According to DFT (PBEsol), the (11-20) WC-type vanadium nitride surface (8.1 Å film) has a density of states N(E) averaged over approximately EF ± 0.2 eV of 0.621 states/eV per atom.
At the DFT (PBEsol) level, the (100) FeNiB2 surface [Pmn2_1, orthorhombic] (9.2 Å film) (remark: doubtful) shows a density of states N(E) averaged over approximately EF ± 0.2 eV of 0.499 states/eV per atom.
According to DFT-LDA, a 2D sheet of zirconium ditelluride [P-3m1, trigonal] (3 layers) has a density of states N(E) averaged over approximately EF ± 0.2 eV of 0.335 states/eV per atom.
According to DFT (PBE), a (110)-oriented slab of IrV (about 8 Å thick, with Pt for the outermost Ir) has a density of states N(E) averaged over approximately EF ± 0.2 eV of 1.257 states/eV per atom, a spin polarization near the Fermi level of 4.63 % and a maximum atom-resolved spin moment of 0.562 Bohr magnetons.
At the DFT (PBEsol) level, the (110) surface of L10 AuCu [P4/mmm] (10.0 Å film) (remark: doubtful) shows a density of states N(E) averaged over approximately EF ± 0.2 eV of 0.368 states/eV per atom.
According to DFT-LDA, the (001) surface of AuZr2 [I4/mmm] (11.4 Å film) has a density of states N(E) averaged over approximately EF ± 0.2 eV of 1.323 states/eV per atom.
According to vdW-DF-C09, the (10-10) Ta2VC3 surface [P-3m1, trigonal] (8.1 Å film) has a density of states N(E) averaged over approximately EF ± 0.2 eV of 0.417 states/eV per atom.
At the DFT (PBEsol) level, the (100) surface of PtNiGeSi [Pmn21] (5.3 Å film) shows a density of states N(E) averaged over approximately EF ± 0.2 eV of 0.546 states/eV per atom.
At the r2SCAN meta-GGA level, the (10-10) Hf2CN surface [P-3m1, trigonal] (5.4 Å film) shows a density of states N(E) averaged over approximately EF ± 0.2 eV of 0.668 states/eV per atom.
According to DFT (PBEsol), the (11-20) CaSiGe surface [R3m, rhombohedral] (11.7 Å film) has a density of states N(E) averaged over approximately EF ± 0.2 eV of 0.253 states/eV per atom.
At the DFT (PBE) level, the (001) KNiS2 surface [C2/c, monoclinic] (5.1 Å film) shows a density of states N(E) averaged over approximately EF ± 0.2 eV of 1.447 states/eV per atom.
According to DFT (PBE), a (110) film of NbO (about 8 Å thick) has a density of states N(E) averaged over approximately EF ± 0.2 eV of 0.714 states/eV per atom.
According to r2SCAN meta-GGA, the (010) Ta2NbN3 surface [Imm2, orthorhombic] (9.0 Å film) has a density of states N(E) averaged over approximately EF ± 0.2 eV of 0.432 states/eV per atom.
At the PBE+D3 level, InGaBiI [P63mc] (remark: doubtful) shows a density of states N(E) averaged over approximately EF ± 0.2 eV of 0.093 states/eV per atom.
According to DFT-LDA, the (001) FeB-type titanium monosilicide surface (9.9 Å film) has a density of states N(E) averaged over approximately EF ± 0.2 eV of 0.833 states/eV per atom.
According to DFT (PBEsol), the (10-10) surface of L11 PtAg [R-3m] (4.1 Å film) (remark: doubtful) has a density of states N(E) averaged over approximately EF ± 0.2 eV of 0.729 states/eV per atom.
According to DFT (PBE), the (11-20) Pb2CGe surface [R3m, rhombohedral] (6.1 Å film) (remark: doubtful: the cells may differ in a second way, such as a distortion that only some of them made, so their differences needn't come from the stated change) has a density of states N(E) averaged over approximately EF ± 0.2 eV of 0.335 states/eV per atom.
According to DFT (PBEsol), a (11-20)-oriented slab of LaGa2 (about 8 Å thick) has a density of states N(E) averaged over approximately EF ± 0.2 eV of 0.833 states/eV per atom.
At the DFT (PBEsol) level, the (100) LaNi2P2 surface [I4/mmm, tetragonal] (7.9 Å film) shows a density of states N(E) averaged over approximately EF ± 0.2 eV of 0.679 states/eV per atom.
According to r2SCAN meta-GGA, the (0001) Hg3Li surface [P6_3/mmc, hexagonal] (7.2 Å film) (remark: doubtful) has a density of states N(E) averaged over approximately EF ± 0.2 eV of 0.588 states/eV per atom.
At the r2SCAN meta-GGA level, the (001) PtSn4 surface [Ccce, orthorhombic] (9.6 Å film) (remark: doubtful) shows a density of states N(E) averaged over approximately EF ± 0.2 eV of 0.480 states/eV per atom.
At the revPBE level, Li3Ga2 [R-3m, rhombohedral] shows a density of states N(E) averaged over approximately EF ± 0.2 eV of 0.198 states/eV per atom.
At the rev-vdW-DF2 level, a 2D sheet of Mn2P2As3Cl3 [P31m, trigonal] (2 layers) shows a density of states N(E) averaged over approximately EF ± 0.2 eV of 0.249 states/eV per atom, a spin polarization near the Fermi level of 4.26 % and a maximum atom-resolved spin moment of 3.958 Bohr magnetons.
At the DFT (PBE) level, a (10-10)-oriented slab of titanium monosulfide (about 8 Å thick) shows a density of states N(E) averaged over approximately EF ± 0.2 eV of 1.213 states/eV per atom.
According to rev-vdW-DF2, Co2NiSi6 [P-3m1, trigonal] has a density of states N(E) averaged over approximately EF ± 0.2 eV of 0.230 states/eV per atom.
According to DFT (PBEsol), the (110) HfZrCN surface [P4/mmm, tetragonal] (4.6 Å film) has a density of states N(E) averaged over approximately EF ± 0.2 eV of 0.343 states/eV per atom.
At the DFT (PBE) level, a (11-20)-oriented slab of LuLa (about 11 Å thick) shows a density of states N(E) averaged over approximately EF ± 0.2 eV of 1.705 states/eV per atom.
At the DFT (PBEsol) level, the (010) Ta2WMo2 surface [Fmmm, orthorhombic] (4.6 Å film) shows a density of states N(E) averaged over approximately EF ± 0.2 eV of 1.208 states/eV per atom.
According to DFT (PBE), the (10-10) NiPt surface [R-3m, rhombohedral] (3.9 Å film) has a density of states N(E) averaged over approximately EF ± 0.2 eV of 1.786 states/eV per atom, a spin polarization near the Fermi level of -60.19 % and a maximum atom-resolved spin moment of 1.001 Bohr magnetons.
According to DFT-LDA, the (001) orthorhombic SrCuO2 surface (6.0 Å film) has a density of states N(E) averaged over approximately EF ± 0.2 eV of 0.724 states/eV per atom.
According to MS2, the (110) tantalum surface [Im-3m, cubic] (9.3 Å film) has a density of states N(E) averaged over approximately EF ± 0.2 eV of 1.270 states/eV per atom.
According to DFT (PBE), the (100) TiVO4 surface [Cmmm, orthorhombic] (9.8 Å film) has a density of states N(E) averaged over approximately EF ± 0.2 eV of 0.336 states/eV per atom, a spin polarization near the Fermi level of 98.04 % and a maximum atom-resolved spin moment of 0.990 Bohr magnetons.